Computed values

[ωB97M-V//ωB97X-D3(BJ)] gas-phase dissociative ionization e⁻ + Zn(NHMe)2 → Zn(NHMe) + NHMe⁺ (rearranged) + 2 e⁻ (remark: not checked against measurements): thermodynamic threshold (T = 0 K) = 9.21 eV
[HSE06 (relaxed in HSE06) + transition-state theory with r²SCAN prefactors] oxygen vacancy, amorphous InGaZnO₄, 3 K/ps cooling, 168-atom model no. 5 (remark: a learned potential made the glass; not checked against measurements): log10 D (cm²/s) at 100 °C, E_F at the CBM, with trapping in charge state 0 = -23.1, log10 D (cm²/s) at 200 °C, E_F at the CBM, with trapping in charge state 0 = -18.4, log10 D (cm²/s) at 300 °C, E_F at the CBM, with trapping in charge state 0 = -15.3, log10 D (cm²/s) at 400 °C, E_F at the CBM, with trapping in charge state 0 = -13.2
[harmonic transition-state theory on rev-vdW-DF2] the reaction ScCl3* + AlI2* → AlClI2* + ScCl2* on Al/Sc-terminated Al3Sc(111) (remark: this method missed its lab check on barriers; the barrier may be too low, as DFT didn't follow the whole path): log10 k_fwd (s⁻¹ per site, unit coverages) at 200 °C = 6.3, log10 k_fwd (s⁻¹ per site, unit coverages) at 300 °C = 7.5, log10 k_fwd (s⁻¹ per site, unit coverages) at 400 °C = 8.4, log10 of the reverse rate coefficient in s⁻¹ per surface site at 300 °C, for unit coverages of the reacting species = 13.1
[ωB97M-V//r²SCAN+rVV10] Si0.5Ge0.5(100)-(2×1), with one H on each dimer atom, inhibitor layer of (dimethylamino)trimethylsilane (bound by SiMe3(NMe2) + H* → SiC3H9* + C2H7N), 1.22 nm² cell (remark: r2SCAN+rVV10 missed its lab check on layers' densities and losses; this layer may not form): reaction energy per molecule for raising the grafting density from 0 to 0.8 nm⁻² = -0.09 eV, reaction energy per molecule for raising the grafting density from 0.8 to 1.6 nm⁻² = -0.15 eV, reaction energy per molecule for raising the grafting density from 1.6 to 2.4 nm⁻² = 0.22 eV, reaction energy per molecule for raising the grafting density from 2.4 to 3.3 nm⁻² = 0.39 eV
[TASK] V_O with 2 added Cl near the a-SiO₂/a-InGaZnO₄ interface, distance from interface 1 into the amorphous InGaZnO₄: 0.8 Å (remark: one site in one model; shallow levels aren't counted; includes a wider rearrangement of the stack): most stable defect charge state with the Fermi energy at the amorphous InGaZnO₄ valence-band edge = 1 e, q(E_F = E_CBM), a-InGaZnO₄ = 0.00 e
[rev-vdW-DF2] EtCpH adsorbed on Ni-terminated δ-Ni2Si(100) (axes b < a < c), EtCpH: 1-ethylcyclopentadiene (remark: this method missed its lab check): energy of adsorption (negative = exothermic) = -2.24 eV, formation energy (reference species: CH₄(g), H₂(g)) = 4.87 eV
[PBE0-D3(BJ)//ωB97X-D3(BJ)] the gas-phase dissociative ionization e⁻ + GaHI2 → GaI2⁺ + H + 2 e⁻ (remark: not checked against measurements): thermodynamic threshold (T = 0 K) = 10.33 eV
[LC-ωPBE-D3(BJ)/SMD//B3LYP-D4] water attack facilitated by NH₃(aq) on the SiN_x model cluster SiF₃-N(SiH₃)₂ with rupture of the Si–N bond, associative attack at 1 molar etchant, with 3 more water molecules included explicitly (remark: this method missed its lab check; no saddle was found, so a constrained structure stands in for it): Gibbs free energy of the first transition state (Si-O bond formation) relative to the separated reactants at 25 °C = 36.3 kJ mol⁻¹
[scalar-relativistic r²SCAN] two-atom system of uncharged Br and Sn in free space, lowest-energy state found, separate α and β spatial orbitals: ⟨S²⟩(R = 0.7 Å) = 3.76, ⟨S²⟩(R = 0.8 Å) = 0.77, ⟨S²⟩(R = 0.9 Å) = 0.76, ⟨S²⟩(R = 1 Å) = 0.76, ⟨S²⟩(R = 1.1 Å) = 0.76, ⟨S²⟩(R = 1.2 Å) = 0.76
[r²SCAN+rVV10//rev-vdW-DF2] pentascandium octachloride (space group C2/m, #12) (remark: has imaginary modes; open d shells are described poorly without a U; only collinear orders in a small cell were searched): total magnetic moment per formula unit = 0.43 Bohr magnetons, highest magnetic moment on any atom = 0.36 Bohr magnetons
[RPBE//r²SCAN+rVV10] clean GaSb(110) surface, reaction Al (adatom) + Ga (top layer) → Al (top layer) + Ga (adatom) (an adatom's exchange into the top layer), 1.58 nm² simulation cell (remark: not checked against measurements): reaction energy = -0.42 eV
[ωB97X-D3(BJ)] product complex of the gas-phase ligand exchange ScCl3 + Al(N(CH3)2)3 → Sc(N(CH3)2)Cl2 + Al(N(CH3)2)2Cl, spin-zero state: entropy relative to the separated reactants at 298 K and 1 bar = -192.7 J/(mol K), Sc–N distance for the extra bond between the two reactants = 2.13 Å, bond order (Mayer) of the additional Sc···N bonding interaction between the reactants = 0.60, Hirshfeld partial charge summed over the first reactant's atoms = -0.25 e